{"formula": "organosilicate glass (SiCOH) with 25% of the bridging O atoms replaced by CH2 (Si32C16O48H32 supercell)", "case": "one HCl molecule", "xc": "transition-state theory on rev-vdW-DF2 on r²SCAN+rVV10 geometries", "remark": "not checked against measurements; the glass is a bond-switching model; may hold only below about 10^4 Pa; uncertain by an order of magnitude or more; a real film may be far more permeable; in some cells the top is approximate, as no saddle converged, or what the saddle joins is unconfirmed, or the barrier is only a lower bound for its path, or a lower path may be missing", "dilute-gas permeability at 25 °C (log10 of the value in mol/(m s Pa), median of 5 cells)": -29.3}
{"formula": "hydrogenated amorphous SiC with 42 atomic percent hydrogen (simulated as Si40C44H60)", "case": "one Kr atom", "xc": "transition-state theory on r²SCAN on r²SCAN+rVV10 geometries", "remark": "not checked against measurements; the glass is a bond-switching model; uncertain by an order of magnitude or more; a real film may be far more permeable", "dilute-gas permeability at 25 °C (log10 of the value in mol/(m s Pa), median of 5 cells)": -66.7, "dilute-gas permeability at 200 °C (log10 of the value in mol/(m s Pa), median of 5 cells)": -47.4, "dilute-gas permeability at 400 °C (log10 of the value in mol/(m s Pa), median of 5 cells)": -37.5}
{"formula": "amorphous sp²-bonded BN", "case": "one H2 molecule", "xc": "transition-state theory on rev-vdW-DF2 on r²SCAN+rVV10 geometries", "remark": "not checked against measurements; the glass is a bond-switching model; for the intact gas, which may also react with the glass; uncertain by an order of magnitude or more; a real film may be far more permeable; in some cells the gas reacts beyond the saddle", "dilute-gas permeability at 25 °C (log10 of the value in mol/(m s Pa), median of 5 cells)": -35.4, "dilute-gas permeability at 200 °C (log10 of the value in mol/(m s Pa), median of 5 cells)": -27.2, "dilute-gas permeability at 400 °C (log10 of the value in mol/(m s Pa), median of 5 cells)": -23.1}
{"formula": "Si32P4O74 supercell representing PSG with Si/P = 8", "case": "one CO2 molecule, closest guest–host pair C···O at 2.46 Å, in one cell's bottleneck centred 2.02 Å from the nearest atom of the glass without the guest", "xc": "transition-state theory on r²SCAN+rVV10", "remark": "not checked against measurements; the glass is a bond-switching model; bonds of the glass change; what the saddle joins is unconfirmed; the barrier is only a lower bound for its path; uncertain by an order of magnitude or more; a real film may be far more permeable", "base-10 logarithm of the gas permeability of that cell in mol/(m·s·Pa) at 200 °C in the dilute limit": -26.0, "base-10 logarithm of the gas permeability of that cell in mol/(m·s·Pa) at 400 °C in the dilute limit": -23.0, "base-10 logarithm of the gas permeability of that cell in mol/(m·s·Pa) at 900 °C in the dilute limit": -19.8}
{"formula": "a-Al2O3", "case": "one H2 molecule", "xc": "transition-state theory on PBE0-D3(BJ) on r²SCAN+rVV10 geometries", "remark": "not checked against measurements; a learned potential made the glass; uncertain by an order of magnitude or more; a real film may be far more permeable", "dilute-gas permeability at 25 °C (log10 of the value in mol/(m s Pa), median of 5 cells)": -49.0, "dilute-gas permeability at 200 °C (log10 of the value in mol/(m s Pa), median of 5 cells)": -36.0, "dilute-gas permeability at 400 °C (log10 of the value in mol/(m s Pa), median of 5 cells)": -29.4}
{"formula": "amorphous SiN:H network in which H makes up 20% of the atoms (Si44N62H26 cell)", "case": "one Ar atom, at the migration bottleneck of one model cell, inside a ring containing 8 Si and 8 N, centre 1.36 Å from the nearest atom of the guest-free glass, minimum guest–host distance 2.22 Å (Ar–H)", "xc": "transition-state theory on r²SCAN+rVV10", "remark": "not checked against measurements; the glass is a bond-switching model; uncertain by an order of magnitude or more; a real film may be far more permeable", "base-10 logarithm of the gas permeability of that cell in mol/(m·s·Pa) at 25 °C in the dilute limit": -59.3, "base-10 logarithm of the gas permeability of that cell in mol/(m·s·Pa) at 200 °C in the dilute limit": -42.7, "base-10 logarithm of the gas permeability of that cell in mol/(m·s·Pa) at 400 °C in the dilute limit": -34.3}
{"formula": "SiOCN (amorphous, 11 at% H, model formula Si40O40N18C10H14)", "case": "one N2 molecule, migration bottleneck of one amorphous cell, 7 Si, 2 N and 5 O in the ring, nearest atom of the unperturbed glass 1.76 Å from the centre, shortest contact N···O = 2.38 Å", "xc": "transition-state theory on r²SCAN+rVV10", "remark": "not checked against measurements; the glass is a bond-switching model; for the intact gas, which may also react with the glass; uncertain by an order of magnitude or more; a real film may be far more permeable", "base-10 logarithm of the gas permeability of that cell in mol/(m·s·Pa) at 25 °C in the dilute limit": -51.9, "base-10 logarithm of the gas permeability of that cell in mol/(m·s·Pa) at 200 °C in the dilute limit": -38.4, "base-10 logarithm of the gas permeability of that cell in mol/(m·s·Pa) at 400 °C in the dilute limit": -31.6}
{"formula": "methylated silica glass (SiCOH) with three Si atoms per methyl group (simulation cell Si30C10O55H30)", "case": "one H2 molecule, at the bottleneck of one simulation cell, in a ring of 13 Si and 13 O, centered 1.55 Å from the nearest atom of the unperturbed glass, shortest contact H–H 2.10 Å", "xc": "transition-state theory on r²SCAN+rVV10", "remark": "not checked against measurements; the glass is a bond-switching model; uncertain by an order of magnitude or more; a real film may be far more permeable", "base-10 logarithm of the gas permeability of that cell in mol/(m·s·Pa) at 25 °C in the dilute limit": -17.6, "base-10 logarithm of the gas permeability of that cell in mol/(m·s·Pa) at 200 °C in the dilute limit": -15.8, "base-10 logarithm of the gas permeability of that cell in mol/(m·s·Pa) at 400 °C in the dilute limit": -14.8}
{"formula": "Si22C22O33H66 supercell representing low-k OSG (SiCOH) with one terminal methyl per Si", "case": "one HCl molecule, bottleneck geometry for a single cell: centre to nearest atom of the empty glass 1.66 Å, shortest guest–glass separation H···H 1.85 Å", "xc": "transition-state theory on r²SCAN+rVV10", "remark": "not checked against measurements; the glass is a bond-switching model; a lower path may be missing; uncertain by an order of magnitude or more; a real film may be far more permeable", "base-10 logarithm of the gas permeability of that cell in mol/(m·s·Pa) at 200 °C in the dilute limit": -15.0, "base-10 logarithm of the gas permeability of that cell in mol/(m·s·Pa) at 400 °C in the dilute limit": -14.6}
{"formula": "SiBCN (amorphous, 8 at% H, model formula Si28B24N54C8H10)", "case": "one triplet O2 molecule, at the bottleneck of one simulation cell, in a ring of 2 Si, 5 B, 2 C and 5 N atoms, centered 1.31 Å from the nearest atom of the unperturbed glass, shortest contact O–H 1.96 Å", "xc": "transition-state theory on r²SCAN+rVV10", "remark": "not checked against measurements; the glass is a bond-switching model; the search can miss sites where the gas takes an electron or reacts; may hold only below about 10^5 Pa; for the intact gas, which may also react with the glass; uncertain by an order of magnitude or more; a real film may be far more permeable", "base-10 logarithm of the gas permeability of that cell in mol/(m·s·Pa) at 25 °C in the dilute limit": -39.1}
{"formula": "SiO2 glass with six Si atoms per OH group (represented by Si36O75H6)", "case": "one Ar atom, at the migration bottleneck of one model cell, inside a ring containing 10 Si and 10 O, centre 0.64 Å from the nearest atom of the guest-free glass, minimum guest–host distance 2.32 Å (Ar–H)", "xc": "transition-state theory on r²SCAN+rVV10", "remark": "not checked against measurements; the glass is a bond-switching model; uncertain by an order of magnitude or more; a real film may be far more permeable", "base-10 logarithm of the gas permeability of that cell in mol/(m·s·Pa) at 25 °C in the dilute limit": -44.6, "base-10 logarithm of the gas permeability of that cell in mol/(m·s·Pa) at 200 °C in the dilute limit": -33.3, "base-10 logarithm of the gas permeability of that cell in mol/(m·s·Pa) at 400 °C in the dilute limit": -27.6}
{"formula": "a-Al2SiO5", "case": "one Ar atom, bottleneck geometry for a single cell: centre to nearest atom of the empty glass 1.58 Å, ring composition 4 Al, 2 Si and 6 O, shortest guest–glass separation Ar···O 2.51 Å", "xc": "transition-state theory on r²SCAN+rVV10", "remark": "not checked against measurements; a learned potential made the glass; bonds of the glass change; uncertain by an order of magnitude or more; a real film may be far more permeable", "base-10 logarithm of the gas permeability of that cell in mol/(m·s·Pa) at 25 °C in the dilute limit": -77.5, "base-10 logarithm of the gas permeability of that cell in mol/(m·s·Pa) at 200 °C in the dilute limit": -54.2, "base-10 logarithm of the gas permeability of that cell in mol/(m·s·Pa) at 400 °C in the dilute limit": -42.4, "base-10 logarithm of the gas permeability of that cell in mol/(m·s·Pa) at 900 °C in the dilute limit": -30.4}